BaTiO3 perovskite, 2 Ba replaced by K and 2 Ti replaced by Ta, 8 formula units (one quasi-random cell, stress-free, space group Cm, pseudocubic axes a ≤ b ≤ c) was studied in DFT (PBEsol) (remark: the same calculation in PBEsol on the r2SCAN+rVV10 structure missed its lab check), where its optical relative permittivity parallel to a equals 5.80, its b-axis optical permittivity equals 5.80 and its high-frequency relative permittivity parallel to the c axis equals 5.56.
Within DFT (PBEsol), Ruddlesden-Popper Sr4Ti3O10 with 1 La_Sr + 1 Na_Sr in a supercell of 2 formula units (lowest arrangement found, stress-free, space group P1, the ideal Ruddlesden-Popper cell's axes a ≤ b) (remark: the same calculation in PBEsol on the r2SCAN+rVV10 structure missed its lab check; the Ruddlesden-Popper cell can't hold tilts that may lower it) is found to have an optical relative permittivity parallel to a of 5.64, a b-axis optical permittivity of 5.65 and a high-frequency relative permittivity parallel to the c axis of 5.27.
Within DFT (PBEsol), a (110) superlattice of perovskite SrTiO3 and SrHfO3 (3 and 1 cation planes in turn, stress-free, space group P21, pseudocubic axes a ≤ b) (remark: the same calculation in PBEsol on the r2SCAN+rVV10 structure missed its lab check) is found to have an optical relative permittivity parallel to a of 5.60, a b-axis optical permittivity of 5.66 and a high-frequency relative permittivity parallel to the c axis of 5.26.
Within PBEsol on r2SCAN+rVV10 geometries, the 8-formula-unit SrZrO3 perovskite supercell with 6 Hf substituted for Zr (one quasi-random cell, stress-free, space group P21/m, pseudocubic axes a ≤ b ≤ c) (remark: this method missed its lab check) is found to have an optical relative permittivity parallel to a of 4.48, a b-axis optical permittivity of 4.50 and a high-frequency relative permittivity parallel to the c axis of 4.50.
CaTiO3 perovskite, 1 Ca replaced by K and 1 Ti replaced by Nb, 8 formula units (one quasi-random cell, stress-free, space group P1, pseudocubic axes a ≤ b ≤ c) was studied in PBEsol on r2SCAN+rVV10 geometries (remark: this method missed its lab check), where its optical relative permittivity parallel to a equals 6.19, its b-axis optical permittivity equals 6.08 and its high-frequency relative permittivity parallel to the c axis equals 6.09.
Within PBEsol on r2SCAN+rVV10 geometries, Ruddlesden-Popper Sr4Ti3O10 with 1 Ca for Sr in 2 formula units (stress-free, space group P1, the ideal Ruddlesden-Popper cell's axes a ≤ b) (remark: this method missed its lab check) is found to have an optical relative permittivity parallel to a of 5.74, a b-axis optical permittivity of 5.74 and a high-frequency relative permittivity parallel to the c axis of 5.51.
Be/Sb co-substituted anatase TiO2 with 1 Be and 2 Sb on the Ti sublattice per 16 f.u. (lowest arrangement found, stress-free, space group P1, the ideal anatase cell's axes a ≤ b) was studied in DFT (PBEsol) (remark: the same calculation in PBEsol on the r2SCAN+rVV10 structure missed its lab check), where its optical relative permittivity parallel to a equals 6.03, its b-axis optical permittivity equals 5.97 and its high-frequency relative permittivity parallel to the c axis equals 5.71.
the perovskite phase of NaTaO3 ((001) film at +2% biaxial strain, space group P1, pseudocubic axes a ≤ b) was studied in PBEsol on r2SCAN+rVV10 geometries (remark: this method missed its lab check), where its optical relative permittivity parallel to a equals 5.13, its b-axis optical permittivity equals 5.28 and its high-frequency relative permittivity parallel to the c axis equals 5.21.
RP-structured Ba4Ti3O10 ((001) film at -2% biaxial strain, space group Fmm2, the ideal Ruddlesden-Popper cell's axes a ≤ b) was studied in DFT (PBEsol) (remark: the same calculation in PBEsol on the r2SCAN+rVV10 structure missed its lab check), where its optical relative permittivity parallel to a equals 6.07, its b-axis optical permittivity equals 6.07 and its high-frequency relative permittivity parallel to the c axis equals 5.70.